First-principles data

We ran r2SCAN+rVV10 on SiH3(NiPr2) adsorbed on Si(100)-(2×1), with one H on each dimer atom (coverage 0.85 per nm², intact) and found that its minimum non-bonding separation of adsorbate Si from surface H is 2.69 Å.

We ran r2SCAN+rVV10 on SiHCl3 on H-terminated Si0.5Ge0.5(100)-(2×1), with one H per dimer atom (adsorbed as the whole molecule, 0.82 per square nanometre) (remark: one random arrangement of the alloy) and found that its minimum non-bonding separation of adsorbate Si from surface H is 2.97 Å, its largest change in silicon-chlorine bond length on adsorption is 0.004 Å and its largest change in silicon-hydrogen bond length on adsorption is 0.003 Å.